| compound | space group | case | functional | remark | result |
|---|---|---|---|---|---|
| WMoSe4 | Pmmn | nanosheet, 2L | MACE-MPA-0+D3(BJ) (machine-learned potential) | - | cleavage energy Ecl 0.5 J/m^2 |
| TiMo3N2(010) | Imm2 | 4.2 Å thick layer | GGA-PBEsol | - | electron work function 4.0 eV |
| Fe6AlAsN2 | I-42m | - | PET-OMat-S (machine-learned potential) | without LO-TO splitting | highest optical phonon frequency at Γ 601 1/cm |
| 1T-HfSe2 | P-3m1 | sheet, 2 layers | DFT-LDA | - | VBM depth below vacuum 5.7 eV |
| HfSiO4 | Cmmm | Sb substituting for Si, 1 in 4 | MACE-MPA-0 (machine-learned potential) | - | substitution energy 3.6 eV |
| GaB6As | C2 | neutral interstitial O, cell size N_atoms = 32 | PBE+D3(BJ) | doubtful: the average over energy may be far from the value at the Fermi level itself, and can even change the other way | density of electronic states g(E) within roughly 0.4 eV on either side of the Fermi level 0.074 states/eV per atom |
| Sc3Ga2AlN6 | Cm | neutral Ga vacancy (site 2 of 2), cell size N_atoms = 36 | r²SCAN | - | maximum site-projected spin moment 0.593 μ_B |
| MgZn7O8 | Pm | Zn-site Cu (site 7 of 7), 14.3% Cu doping | GGA-PBEsol | - | net magnetic moment of the simulation cell (spin only) 1 μ_B; maximum site-projected spin moment 0.586 μ_B |
| beta-Sn3N4 | P63/m | (0001) surface, 5.2 Å film | GGA-PBEsol | - | surface energy per unit area 1.7 J/m^2 |
| rutile magnesium fluoride(001) | - | 4.6 Å thick layer | HSE06@PBE | - | VBM depth below vacuum 9.5 eV |
| NiAs-type zirconium monotelluride(10-10) | - | 9.6 Å thick layer | GGA-PBEsol | - | density of electronic states g(E) within roughly 0.2 eV on either side of the Fermi level 0.792 states/eV per atom |
| indium antimonide (InSb) | - | thin film exposing the (110) face, t ≈ 12 Å, outermost Sb atoms replaced with Bi | GGA-PBEsol | - | average nearest-neighbor distance 2.823 Å; thickness d from the bottommost to the topmost atom 9.988 Å; nearest-neighbour distance from a substitution site to the rest of the slab 2.865 Å |
| HgMgS2 | P3m1 | - | GGA-PBEsol | - | effective mass of electrons 0.11 m_0 |
| W2S3Se | P3m1 | neutral interstitial Cu, biaxially strained by +1% in the (0001) plane, supercell of 24 atoms, pure-element chemical potentials | PBE+D3(BJ) | - | E_form 2.0 eV |
| Si2N2O | Cmc21 | Al substituting for Si, 1 in 12 | GGA-PBE | - | length of lattice vector a 9.036 Å; b-axis length 5.571 Å; cell length c 4.935 Å; average distance from the impurity site to the 4 nearest atoms 1.827 Å; lattice volume change on a per-atom basis 2.033 % |
| PbSb2O6-type SrSb2O6 | P-31m | (10-11) surface, 14.0 Å film | DFT-LDA | - | E_vac − E_CBM 5.1 eV |